Computed values

formula & symmetry & case & method & remark & surface energy relative to the bulk and H2 molecules [J/m²] \\
\hline
zinc-blende SiGe & F$\bar{4}$3m, #216 & (110) face, 7.9 Å slab, dangling bonds saturated with H & SevenNet-l3i5 (machine-learned potential) & - & 0.280 \\
diamond-cubic Ge & Fd$\bar{3}$m, #227 & (110) face, 10.2 Å slab, dangling bonds saturated with H & PET-MAD-S 1.6 (machine-learned potential) & - & 0.442 \\
3C-SiC & F-43m & (110) surface, 15.4 Å film, hydrogen-capped & AM05 & doubtful: it includes the strain energy of another functional's geometry & -0.022 \\